Computed values

* surface reaction SiH2OC(CH3)(CHC(CH3)(O))_ads → acac_ads + SiH2_ads on Mo(110), acac: acetylacetonate: rev-vdW-DF2 (remark: not checked against measurements) ΔE_rxn (species adsorbed separately) -0.62 eV
* α-cristobalite SiO2(101) surface with a single-silanol density of 4.9 nm⁻², reaction O-Zr(C5H5)(NMe2)2* + O3 → O-Zr(NMe2)2(C5H5O3)* (oxidant's insertion; following O-H* + ZrCp(NMe2)3 → O-Zr(C5H5)(NMe2)2* + HNMe2; the grafted Zr is bonded to one O of the surface), 1.63 nm² cell: HSE06-D3(BJ)//r2SCAN+rVV10 (remark: not checked against measurements) reaction energy with the separated reactants as the zero of energy, to the product -0.86 eV